We ran r2SCAN meta-GGA on an O atom (bonded to 2 In and 1 Ga; 2.56 Å from the defect) at an O vacancy holding two H (charge +2; as one H on metal and a hydroxyl; the missing O was bonded to 2 In, 1 Ga and 1 Zn; nearest metals In at 2.0 Å, In at 2.2 Å, Ga at 2.2 Å, Zn at 2.9 Å and Ga at 3.4 Å) in amorphous In-Ga-Zn oxide (In:Ga:Zn = 3:1:2) (remark: such values missed their lab check; a learned potential made the glass) and found that its electric quadrupole coupling constant C_Q of the O-17 nucleus is 5.45 MHz and its electric-field-gradient (EFG) asymmetry η is 0.39.
When an O atom (bonded to 1 In and 2 Ga; 2.84 Å from the defect) at an O vacancy holding two H (charge 0; as two H on metals; the missing O was bonded to 3 In and 1 Zn; nearest metals In at 1.8 Å, Zn at 2.0 Å, In at 2.2 Å, In at 2.6 Å and Ga at 3.5 Å) in amorphous InGaZnO4 (a-InGaZnO4) is calculated with LAK on r2SCAN geometries (remark: such values missed their lab check; a learned potential made the glass; includes a lasting rearrangement of the glass), the electric quadrupole coupling constant C_Q of the O-17 nucleus is 3.65 MHz.
We ran r2SCAN meta-GGA on an O atom (bonded to 3 In and 1 Zn; 3.89 Å from the defect) at interstitial H (charge +1; as a hydroxyl; nearest metals Zn at 2.2 Å, In at 2.5 Å, In at 2.6 Å, In at 2.7 Å and In at 2.9 Å) in amorphous In-Ga-Zn-O (In:Ga:Zn = 10:1:1) (remark: such values missed their lab check; a learned potential made the glass) and found that its electric quadrupole coupling constant C_Q of the O-17 nucleus is 2.93 MHz and its electric-field-gradient (EFG) asymmetry η is 0.62.
We ran r2SCAN meta-GGA on an O atom (bonded to 1 Ga and 2 Zn at 1.82 to 1.98 Å) in amorphous In-Ga-Zn-O (In:Ga:Zn = 4:2:3) (sample 5, generated by quenching, no defect introduced) (remark: such values missed their lab check; a learned potential made the glass) and found that its electric quadrupole coupling constant C_Q of the O-17 nucleus is 6.16 MHz and its electric-field-gradient (EFG) asymmetry η is 0.31.
When an O atom (bonded to 2 Ga and 1 Zn; 2.96 Å from the defect) at an O vacancy (charge 0; the missing O was bonded to 3 Ga; nearest metals Ga at 1.4 Å, Ga at 1.6 Å, Ga at 3.3 Å, Zn at 3.3 Å and Zn at 3.3 Å) in amorphous In-Ga-Zn oxide (In:Ga:Zn = 1:3:2) is calculated with r2SCAN meta-GGA (remark: such values missed their lab check; a learned potential made the glass), the electric quadrupole coupling constant C_Q of the O-17 nucleus is 5.36 MHz and the electric-field-gradient (EFG) asymmetry η is 0.52.
When an O atom (bonded to 3 In; 3.67 Å from the defect) at interstitial H (charge -1; as a hydroxyl; nearest metals Ga at 2.4 Å, Ga at 2.5 Å, In at 2.7 Å, In at 2.7 Å and Ga at 2.7 Å) in amorphous In-Ga oxide (In:Ga = 1:1) is calculated with r2SCAN meta-GGA (remark: such values missed their lab check; a learned potential made the glass; metals trap two of the electrons, and in HSE06 such forms are almost never as stable as charge +1; includes a lasting rearrangement of the glass), the electric quadrupole coupling constant C_Q of the O-17 nucleus is 5.11 MHz and the electric-field-gradient (EFG) asymmetry η is 0.21.
We ran HSE06 on r2SCAN geometries on an O atom (bonded to 3 In and 1 Zn; 2.68 Å from the defect) at interstitial H (charge -1; as H on metal; nearest metals In at 1.9 Å, Zn at 2.0 Å, In at 2.0 Å, Ga at 3.2 Å and In at 3.5 Å) in amorphous In-Ga-Zn oxide (In:Ga:Zn = 4:1:1) (remark: such values missed their lab check; a learned potential made the glass; usually not the lowest form at this charge) and found that its electric quadrupole coupling constant C_Q of the O-17 nucleus is 2.81 MHz.
When an O atom (bonded to 1 Ga and 2 Zn; 2.65 Å from the defect) at interstitial H (charge -1; as H on metal; nearest metals Zn at 1.7 Å, Zn at 1.7 Å, Zn at 2.6 Å, Ga at 2.6 Å and Zn at 3.4 Å) in amorphous gallium zinc oxide with an atomic Ga:Zn ratio of 1:2 is calculated with HSE06 on r2SCAN geometries (remark: such values missed their lab check; a learned potential made the glass; usually not the lowest form at this charge), the electric quadrupole coupling constant C_Q of the O-17 nucleus is 5.32 MHz.
When an O atom (bonded to 3 In and 1 Zn; 3.53 Å from the defect) at interstitial H (charge -1; as a hydroxyl; nearest metals In at 2.2 Å, Zn at 2.4 Å, Zn at 2.5 Å, In at 2.5 Å and In at 2.9 Å) in amorphous In-Ga-Zn oxide (In:Ga:Zn = 5:1:6) is calculated with r2SCAN meta-GGA (remark: such values missed their lab check; a learned potential made the glass; metals trap two of the electrons, and in HSE06 such forms are almost never as stable as charge +1; includes a lasting rearrangement of the glass), the electric quadrupole coupling constant C_Q of the O-17 nucleus is 3.20 MHz and the electric-field-gradient (EFG) asymmetry η is 0.89.
When an O atom (bonded to 3 In and 1 Zn at 2.00 to 2.26 Å) in amorphous In-Ga-Zn-O (In:Ga:Zn = 2:1:1) (sample 3, generated by quenching, no defect introduced) is calculated with r2SCAN with semicore states (remark: such values missed their lab check; a learned potential made the glass), the electric quadrupole coupling constant C_Q of the O-17 nucleus is 3.18 MHz.
We ran LAK on r2SCAN geometries on an O atom (bonded to 1 Ga and 3 Zn at 1.84 to 2.39 Å) in amorphous In-Ga-Zn-O (In:Ga:Zn = 1:3:6) (sample 1, generated by quenching, no defect introduced) (remark: such values missed their lab check; a learned potential made the glass) and found that its electric quadrupole coupling constant C_Q of the O-17 nucleus is 3.25 MHz.
When an O atom (bonded to 4 In; 3.66 Å from the defect) at interstitial H (charge -1; as a hydroxyl; nearest metals In at 2.9 Å, In at 2.9 Å, In at 2.9 Å, In at 3.0 Å and In at 3.0 Å) in amorphous In2O3 (a-In2O3) is calculated with r2SCAN meta-GGA (remark: such values missed their lab check; a learned potential made the glass; it may ionize in a larger cell; metals trap two of the electrons, and in HSE06 such forms are almost never as stable as charge +1; includes a lasting rearrangement of the glass), the electric quadrupole coupling constant C_Q of the O-17 nucleus is -3.39 MHz and the electric-field-gradient (EFG) asymmetry η is 0.74.
When an O atom (bonded to 3 In and 1 Ga; 2.59 Å from the defect) at interstitial H (charge -1; as H on metal; nearest metals In at 1.9 Å, Ga at 2.4 Å, In at 2.6 Å, Ga at 2.9 Å and In at 3.0 Å) in amorphous indium gallium oxide with an atomic In:Ga ratio of 2:1 is calculated with LAK on r2SCAN geometries (remark: such values missed their lab check; a learned potential made the glass; usually not the lowest form at this charge), the electric quadrupole coupling constant C_Q of the O-17 nucleus is -3.43 MHz.
When an O atom (bonded to 1 In, 1 Ga and 1 Zn; 2.63 Å from the defect) at interstitial H (charge -1; as a hydroxyl; nearest metals Ga at 2.4 Å, In at 2.6 Å, Zn at 2.9 Å, Ga at 3.1 Å and Ga at 3.3 Å) in amorphous In-Ga-Zn oxide (In:Ga:Zn = 1:1:2) is calculated with HSE06 on r2SCAN geometries (remark: such values missed their lab check; a learned potential made the glass; metals trap two of the electrons, and in HSE06 such forms are almost never as stable as charge +1; includes a lasting rearrangement of the glass), the electric quadrupole coupling constant C_Q of the O-17 nucleus is 6.16 MHz.
We ran LAK on r2SCAN geometries on an O atom (of a hydroxyl; neighbours Zn at 1.96 Å (which has 4 O), Zn at 2.10 Å (5 O), Zn at 2.13 Å (4 O); H at 0.981 Å; 0.98 Å from the defect) at interstitial H (charge +1; as a hydroxyl; nearest metals Zn at 2.5 Å, Zn at 2.5 Å, Zn at 2.6 Å, Zn at 2.6 Å and Zn at 2.6 Å) in amorphous indium zinc oxide with an atomic In:Zn ratio of 1:3 (remark: such values missed their lab check; a learned potential made the glass; includes a lasting rearrangement of the glass) and found that its electric quadrupole coupling constant C_Q of the O-17 nucleus is -6.21 MHz and its electric-field-gradient (EFG) asymmetry η is 0.32.
When an O atom (bonded to 2 Ga and 1 Zn; 3.46 Å from the defect) at interstitial H (charge -1; as a hydroxyl; nearest metals Ga at 2.3 Å, Zn at 2.5 Å, Zn at 2.8 Å, Zn at 2.9 Å and Zn at 3.0 Å) in amorphous Ga-Zn oxide (Ga:Zn = 1:1) is calculated with LAK on r2SCAN geometries (remark: such values missed their lab check; a learned potential made the glass; metals trap two of the electrons, and in HSE06 such forms are almost never as stable as charge +1; includes a lasting rearrangement of the glass; the sign means little, as η is near 1), the electric quadrupole coupling constant C_Q of the O-17 nucleus is 4.13 MHz.